| Formula | Symmetry | Functional | Monochromatic cell efficiency η at 405 nm [%] | Fill factor under 405 nm laser illumination [%] | Short-circuit current per unit incident power under 405 nm laser illumination [mA/W] | Open-circuit voltage (VOC) at a laser wavelength of 405 nm [V] |
|---|---|---|---|---|---|---|
| Ba2CdAs2 | Cmc21 | a photovoltaic cell's simulation (drift-diffusion, with HSE06's gap and AMSET on r2SCAN's bands) | 21.5 | 80 | 327 | 0.82 |